Simulation summary

Within r2SCAN + SOC, tetragonal FeRhCu (P4/nmm, tetragonal) is found to have a magneto-crystalline anisotropy energy density K_MCA of -0.082 MJ/m³ and a magnetocrystalline anisotropy energy of -0.019 meV per magnetic atom. Within r2SCAN + SOC, tetragonal Mn₃Ni₉Ga₄ (P4/mmm, tetragonal) is found to have a magneto-crystalline anisotropy energy density K_MCA of -0.35 MJ/m³ and a magnetocrystalline anisotropy energy of -0.034 meV per magnetic atom. Within r2SCAN + SOC, monoclinic FeNi₂Pt₈ (C2/m, monoclinic) is found to have a magneto-crystalline anisotropy energy density K_MCA of 2.65 MJ/m³, a magnetocrystalline anisotropy energy of 0.87 meV per magnetic atom, a magnetic anisotropy field HK of 11 T, a magnetic hardness parameter √(K/(μ₀M_s²)) of 3.10 and a theoretical maximum energy product of 69 kJ/m³. Within r2SCAN + SOC, monoclinic MnNi₆Rh₂ (C2/m, monoclinic) is found to have a magneto-crystalline anisotropy energy density K_MCA of 0.40 MJ/m³, a magnetocrystalline anisotropy energy of 0.038 meV per magnetic atom, a magnetic anisotropy field HK of 0.95 T, a magnetic hardness parameter √(K/(μ₀M_s²)) of 0.67 and a theoretical maximum energy product of 224 kJ/m³. Hf3Fe8Ga (R3m) was studied in r2SCAN + SOC, where its magneto-crystalline anisotropy energy density K_MCA equals -0.41 MJ/m³ and its magnetocrystalline anisotropy energy equals -0.053 meV per magnetic atom. Within r2SCAN + SOC, orthorhombic Ni₄PdPt₅ (Pmmm, orthorhombic) is found to have a magneto-crystalline anisotropy energy density K_MCA of 3.26 MJ/m³, a magnetocrystalline anisotropy energy of 0.69 meV per magnetic atom, a magnetic anisotropy field HK of 16 T, a magnetic hardness parameter √(K/(μ₀M_s²)) of 4.01 and a theoretical maximum energy product of 51 kJ/m³. Within r2SCAN + SOC, orthorhombic CrMnFe₂ (Immm, orthorhombic) is found to have a magneto-crystalline anisotropy energy density K_MCA of 0.76 MJ/m³, a magnetocrystalline anisotropy energy of 0.059 meV per magnetic atom, a magnetic anisotropy field HK of 1.4 T, a magnetic hardness parameter √(K/(μ₀M_s²)) of 0.71 and a theoretical maximum energy product of 375 kJ/m³. orthorhombic Mn₅CuAl₆ (Cmmm, orthorhombic) was studied in r2SCAN + SOC, where its magneto-crystalline anisotropy energy density K_MCA equals 0.085 MJ/m³ and its magnetocrystalline anisotropy energy equals 0.017 meV per magnetic atom. cubic Fr₂MnBr₆ (Fm3̄m, cubic) was studied in r2SCAN + SOC, where its magneto-crystalline anisotropy energy density K_MCA equals 0.0089 MJ/m³ and its magnetocrystalline anisotropy energy equals 0.017 meV per magnetic atom. Within r2SCAN + SOC, orthorhombic FePS (Pmn2₁, orthorhombic) is found to have a magneto-crystalline anisotropy energy density K_MCA of 0.074 MJ/m³ and a magnetocrystalline anisotropy energy of 0.019 meV per magnetic atom. Within r2SCAN + SOC, Ti5CrRu4 (P4/mmm) is found to have a magneto-crystalline anisotropy energy density K_MCA of -0.035 MJ/m³ and a magnetocrystalline anisotropy energy of -0.031 meV per magnetic atom. Within r2SCAN + SOC, MnTi2Te6 (P-3m1) is found to have a magneto-crystalline anisotropy energy density K_MCA of 1.74 MJ/m³ and a magnetocrystalline anisotropy energy of 2.7 meV per magnetic atom. tetragonal Co₂RhPt₉ (P4/mmm, tetragonal) was studied in r2SCAN + SOC, where its magneto-crystalline anisotropy energy density K_MCA equals 2.10 MJ/m³ and its magnetocrystalline anisotropy energy equals 1.2 meV per magnetic atom. rhombohedral SrMo(BO₃)₂ (R3̄, rhombohedral) was studied in r2SCAN + SOC, where its magneto-crystalline anisotropy energy density K_MCA equals -4.02 MJ/m³ and its magnetocrystalline anisotropy energy equals -3.0 meV per magnetic atom. Within r2SCAN + SOC, tetragonal NbCrPd₆ (P4/mmm, tetragonal) is found to have a magneto-crystalline anisotropy energy density K_MCA of 0.14 MJ/m³ and a magnetocrystalline anisotropy energy of 0.11 meV per magnetic atom. tetragonal HfMnAu₄ (P4/mmm, tetragonal) was studied in r2SCAN + SOC, where its magneto-crystalline anisotropy energy density K_MCA equals 0.42 MJ/m³, its magnetocrystalline anisotropy energy equals 0.28 meV per magnetic atom, its magnetic anisotropy field HK equals 2.3 T, its magnetic hardness parameter √(K/(μ₀M_s²)) equals 1.57 and its theoretical maximum energy product equals 43 kJ/m³. Within r2SCAN + SOC, YZr2Co2 (I4/mmm) is found to have a magneto-crystalline anisotropy energy density K_MCA of -0.037 MJ/m³ and a magnetocrystalline anisotropy energy of -0.011 meV per magnetic atom. tetragonal FeAuI₄ (I4̄, tetragonal) was studied in r2SCAN + SOC, where its magneto-crystalline anisotropy energy density K_MCA equals 0.21 MJ/m³ and its magnetocrystalline anisotropy energy equals 0.29 meV per magnetic atom. ZrCoZn2 (Cmcm) was studied in r2SCAN + SOC, where its magneto-crystalline anisotropy energy density K_MCA equals 0.54 MJ/m³ and its magnetocrystalline anisotropy energy equals 0.21 meV per magnetic atom. Within r2SCAN + SOC, ZrCr2Al4 (I4/mmm) is found to have a magneto-crystalline anisotropy energy density K_MCA of -0.30 MJ/m³ and a magnetocrystalline anisotropy energy of -0.11 meV per magnetic atom. V2AlSb3 (P-4m2) was studied in r2SCAN + SOC, where its magneto-crystalline anisotropy energy density K_MCA equals -0.12 MJ/m³ and its magnetocrystalline anisotropy energy equals -0.042 meV per magnetic atom. Within r2SCAN + SOC, rhombohedral Co₂Ni₃ (R3̄m, rhombohedral) is found to have a magneto-crystalline anisotropy energy density K_MCA of 1.02 MJ/m³, a magnetocrystalline anisotropy energy of 0.067 meV per magnetic atom, a magnetic anisotropy field HK of 2.0 T, a magnetic hardness parameter √(K/(μ₀M_s²)) of 0.89 and a theoretical maximum energy product of 321 kJ/m³. In the lab, Co0.4Ni0.6 (alloy, Fm-3m) shows a magnetic anisotropy constant of -0.0074 MJ/m³ (293 K, K1; composition in %). Within r2SCAN + SOC, Ni3In (P63/mmc) is found to have a magneto-crystalline anisotropy energy density K_MCA of 0.42 MJ/m³ and a magnetocrystalline anisotropy energy of 0.044 meV per magnetic atom. rhombohedral CoCu (R3̄m, rhombohedral) was studied in r2SCAN + SOC, where its magneto-crystalline anisotropy energy density K_MCA equals 0.13 MJ/m³ and its magnetocrystalline anisotropy energy equals 0.018 meV per magnetic atom.